Computed values

[r2SCAN+rVV10] hydroxylated monoclinic-phase HfO2(-111) at 2.3 terminal plus 2.3 bridging OH per nm², reaction O-TaCl4* + H2O → O-TaCl3(OH)* + HCl (co-reactant's ligand exchange; following O-H* + TaCl5 → O-TaCl4* + HCl; the grafted Ta is bonded to two O of the surface), cell area 1.31 nm² (remark: the reference surface relaxed to a lower form; the saddle covers only part of the step; the surface rearranged as it relaxed): ZPE contribution to E_a (from the adsorbed state) = -0.04 eV, zero-point vibrational energy (ZPVE) correction to the transition state energy with respect to the isolated reactants = 0.08 eV
[ωB97X-D3(BJ)] gaseous W(vtms)(CO)4, name: tetracarbonyl(vinyltrimethylsilane)tungsten: energy of zero-point vibrations = 5.181 eV
[r2SCAN+rVV10] polar Pca2₁ HfO2 with cation-site fractions of 6.25% La and 3.12% W, unstressed, one Hf29La2WO64 special quasi-random structure, single-domain, long axis labelled 1, positive 3 along the polarization relative to the fluorite parent phase (remark: not checked against measurements): second-order elastic constant C11 = 354 GPa, second-order elastic constant C22 = 391 GPa, second-order elastic constant C33 = 376 GPa, second-order elastic constant C23 = 131 GPa, second-order elastic constant C13 = 108 GPa, second-order elastic constant C12 = 142 GPa
[ωB97X-D3(BJ)] the gas-phase silylation Ni(tmeda)Cl2 + SiHCl3 → Ni(SiCl3)(tmeda)Cl + HCl, tmeda: tetramethylethylenediamine: d(H–Cl) of the new bond in the second product = 1.28 Å, BO_Mayer(H–Cl) of the new bond in product 2 = 0.99
[ωB97X-D3(BJ)] initial complex of HfH2F2 with BH3 on the gas-phase ligand-exchange pathway to HfH3F + BH2F, spin multiplicity 1: Hf-F bond length (bond that breaks during the reaction) = 1.90 Å, Mayer bond order (MBO) of the Hf–F bond cleaved during the reaction = 1.03, B-H bond length (bond that breaks during the reaction) = 1.26 Å, Mayer bond order (MBO) of the B–H bond cleaved during the reaction = 0.68, distance between the Hf and H atoms that become bonded in the reaction = 2.12 Å, Mayer bond order of the new Hf–H bond made by the reaction = 0.29
[ωB97X-D3(BJ)] transition state of the gas-phase ligand exchange Ir(acac)3 + AlH3 → IrH(acac)2 + AlH2(acac), singlet path; acac: acetylacetonate: Ir-O distance (breaking bond) = 2.00 Å, Mayer bond order (MBO) of the Ir–O bond being broken = 1.05, Al-H distance (breaking bond) = 1.93 Å, Mayer bond order (MBO) of the Al–H bond being broken = 0.28, incipient Ir–H bond distance = 1.59 Å, Mayer bond order of the developing iridium–hydrogen bond = 0.70
[HSE06 + one-dimensional multiphonon theory] 4H-SiC [P63mc], C on Si's site next to interstitial F, on the hexagonal site of Si, net spin 1 μB at charge 0 and 0 μB at charge -1, in a metastable form at charge -1 (remark: one charge is never the lowest (negative U); the pair isn't bound at some charges; such values missed their lab check badly, and real capture can be far faster): direct non-radiative multiphonon capture cross-section for electrons at room temperature, defect initially in charge state 0 = 1.1e-15 cm², direct non-radiative multiphonon capture cross-section for electrons at 150 K, defect initially in charge state 0 = 1.3e-15 cm², direct non-radiative multiphonon capture cross-section for electrons at 450 K, defect initially in charge state 0 = 9.4e-16 cm², direct multiphonon electron capture coefficient at room temperature for the defect in charge state 0 = 2.1e-08 cm³/s, local Arrhenius activation energy of the electron-capture cross-section σ_n at about 300 K, trap charge 0 before capture = -0.01 eV
[DFT (r2SCAN)] amorphous GaZnO_x (Ga/Zn = 1/2), O atom (bonded to 4 Zn; 2.93 Å from the defect) at interstitial H (charge -1; as H on metal; nearest metals Zn at 1.6 Å, Zn at 1.6 Å, Ga at 3.0 Å, Zn at 3.5 Å and Zn at 3.6 Å) (remark: such values missed their lab check; a learned potential made the glass; usually not the lowest form at this charge; includes a lasting rearrangement of the glass): ¹⁷O quadrupolar coupling constant C_Q = -1.51 MHz, asymmetry parameter of the nuclear quadrupole interaction = 0.35
[LAK on r2SCAN geometries] amorphous InGaO_x (In/Ga = 1/5), O atom (bonded to 3 Ga; 3.90 Å from the defect) at interstitial H (charge -1; as a hydroxyl; nearest metals Ga at 2.2 Å, Ga at 2.3 Å, In at 2.7 Å, Ga at 3.3 Å and Ga at 3.6 Å) (remark: such values missed their lab check; a learned potential made the glass; the structure isn't a minimum in HSE06; it may ionize in a larger cell; metals trap two of the electrons, and in HSE06 such forms are almost never as stable as charge +1): ¹⁷O quadrupolar coupling constant C_Q = 5.80 MHz
[PBE0-D3(BJ) on r2SCAN+rVV10 geometries] amorphous MgSiO3, reaction Mg-O + HCl → Mg-Cl + H-O of one molecule with one Mg-O bond, at one 1.88 Å bond picked for a low product, with the attacked Mg bonded to 4 O, and the leaving O to 1 Si and 2 Mg at angles of 118° and 119° to the bond (remark: a learned potential made the glass): computed zone-centre energy gap of the cell prior to the molecule's arrival = 6.18 eV
[PBEsol on r2SCAN geometries] bare Si0.5Ge0.5(100), with buckled dimers (p(2×2)), recoil ejection of Si from the surface, kick along the outward normal to the Si atom, which has 2 Si-Si and 1 Si-Ge bonds to the surface and lies 0.94 Å below the highest atom, 1.22 nm² cell at 0 K (remark: not checked against measurements): energy cost of removing a neutral silicon atom with all atomic positions fixed = 6.57 eV
[DFT (PBEsol)] O-doped wurtzite AlN with O on 6.25% of anion sites and charge-compensating vacancies on 2.08% of cation sites, (0001) film at -1% biaxial strain, Al47N45O3 cell, lowest unconstrained path found for polarization reversal in 48 formula units (remark: not checked against measurements): activation barrier for ferroelectric switching = 85.9 meV per formula unit
[r2SCAN + Kubo-Greenwood on PBEsol geometries] cubic CoSi2 [No. 225], randomly distributed Ag_Co substitutional defects, 2.9 defects per 100 lattice sites, i.e. 9% of the Co sublattice, static lattice, directionally averaged (remark: the extrapolation to zero broadening is over 20% unsure): electrical resistivity in the T → 0 limit = 9.7 μΩ·cm, residual electrical resistivity normalized by defect concentration = 3.3 μΩ cm per % of sites
[r2SCAN+rVV10] Mn adatom on Pt(111) (remark: this method missed its lab check on barriers): lowest-barrier direction's hop activation energy = 0.156 eV
[RPBE//rev-vdW-DF2] MoBr3/Mo5Si3(110) (Si-terminated) (remark: the same calculation in rev-vdW-DF2 missed its lab check): adsorption energy ΔE_ads (exothermic negative) = -3.49 eV, E_form (ref. Mo(s), HBr(g), H2(g)) = -3.14 eV
[DFT (r2SCAN)] beta-Ga2O3, gold on the gallium site, neutral defect on the octahedrally coordinated Ga site: shortest Au–O interatomic distance = 2.00 Å, spring constant for stretching between gold and the closest oxygen atom = 14.5 eV/Å², Au–O distance to the 2nd nearest O atom = 2.02 Å, bond-stretching force constant between gold and its 2nd closest oxygen atom = 13.6 eV/Å², interatomic distance r(Au–O) to the 3rd closest O atom = 2.02 Å, spring constant for stretching between gold and the 3rd closest oxygen atom = 12.5 eV/Å²
[rev-vdW-DF2 on r2SCAN+rVV10 geometries] Zn single atom on free-standing 1L 1T-PtSe2 with one V_Pt (remark: not checked against measurements; may not be converged; a trap on the path costs more to leave; from below, a trap on the path costs more to leave; the highest hop lies on one face, not in the crossing; leaving the opening costs more): through-sheet diffusion barrier from above, starting at the landing site = 0.04 eV, through-layer migration barrier for an atom landing on the lower face, relative to its landing site = 1.37 eV
[HSE06 on r2SCAN geometries] non-crystalline In–Ga–Zn oxide with [In]:[Ga]:[Zn] = 2:3:1, Ga atom (bonded to 5 O at 1.85 to 2.09 Å), pristine structure from quench run 7 (remark: such values missed their lab check; a learned potential made the glass): C_Q(⁷¹Ga) = -22.8 MHz
[rev-vdW-DF2] adlayer of OH on the Al-terminated (100) surface of NiAl, supercell area of 1.0 nm²: work function at an adsorbate density of 1.0 nm⁻² = 4.05 eV, average Bader charge per adsorbate at a coverage of 1.0 nm⁻² = -0.96 e, work function at an adsorbate density of 4.0 nm⁻² = 3.50 eV, average Bader charge per adsorbate at a coverage of 4.0 nm⁻² = -0.93 e, work function at an adsorbate density of 6.0 nm⁻² = 3.06 eV, average Bader charge per adsorbate at a coverage of 6.0 nm⁻² = -0.92 e
[transition-state theory with Eckart tunneling on r2SCAN-D4//ωB97X-D3(BJ)] vapor-phase protolysis SiH2(N(CH3)2)(OH) + H2O → SiH(N(CH3)2)(OH)2 + H2 (remark: the same calculation in ωB97M-V missed its lab check on rates): log10 rate constant (cm3 molecule-1 s-1, 100 °C, high-P limit) = -28.6, log10 rate constant (cm3 molecule-1 s-1, 200 °C, high-P limit) = -25.7, log10 rate constant (cm3 molecule-1 s-1, 300 °C, high-P limit) = -23.7, log10 rate constant (cm3 molecule-1 s-1, 400 °C, high-P limit) = -22.2
[DFT (r2SCAN)] non-crystalline In–Ga–Zn oxide with [In]:[Ga]:[Zn] = 2:1:3, O atom (bonded to 2 Ga and 1 Zn; 3.01 Å from the defect) at an O vacancy (charge +2; the missing O was bonded to 2 In and 2 Zn; nearest metals In at 2.3 Å, In at 2.6 Å, Zn at 2.7 Å, Zn at 3.0 Å and Zn at 3.1 Å) (remark: such values missed their lab check; a learned potential made the glass): ¹⁷O quadrupolar coupling constant C_Q = 4.84 MHz, asymmetry parameter of the nuclear quadrupole interaction = 0.74
[r2SCAN + T-matrix and Boltzmann transport] bixbyite In2O3 [Ia-3], Li on In's site, C2-symmetric In site, charge +1, 1 unpaired electron, no free-carrier scattering, 1e20 defects/cm³ (remark: this method missed its lab check on dopants that give free carriers; the defect's scattering is probably a little low; leaves out scattering by the defect's spin or reorientation; rough, as an atom is too loosely held to be harmonic): mean defect scattering rate of 0.5 THz phonons = 0.23 ns⁻¹, mean defect scattering rate of 1 THz phonons = 4.1 ns⁻¹, mean defect scattering rate of 1.5 THz phonons = 26 ns⁻¹, mean defect scattering rate of 2 THz phonons = 73 ns⁻¹, mean defect scattering rate of 3 THz phonons = 100 ns⁻¹, mean defect scattering rate of 4 THz phonons = 130 ns⁻¹
[DFT (r2SCAN)] amorphous GaZnO_x (Ga/Zn = 1/1), Zn atom (with a share of the trapped electrons; neighbours O at 1.92, 2.04 and 2.14 Å; nearest metal Ga at 2.35 Å; 2.36 Å from the defect) at an O vacancy holding one H (charge -1; as H on metal; the missing O was bonded to 2 Ga and 1 Zn; nearest metals Ga at 1.8 Å, Ga at 1.8 Å, Zn at 2.4 Å, Zn at 3.0 Å and Zn at 3.3 Å) (remark: such values missed their lab check; a learned potential made the glass; metals trap two of the electrons): ⁶⁷Zn NMR quadrupolar coupling parameter C_Q = -21.7 MHz, asymmetry parameter of the nuclear quadrupole interaction = 0.73
[DFT (r2SCAN)] cubic MgZn3Se4 [No. 215], ruthenium on the zinc site, chemically ordered alloy (remark: the spin is unsure): number of unpaired electrons in the +2 charge state = 0.0, number of unpaired electrons in the +1 charge state = 1, number of unpaired electrons in the 0 charge state = 4, number of unpaired electrons in the -1 charge state = 3, μ_Ru in the PAW sphere at defect charge state q = +1 = 0.73 μ_B, μ_Ru in the PAW sphere at defect charge state q = 0 = 2.93 μ_B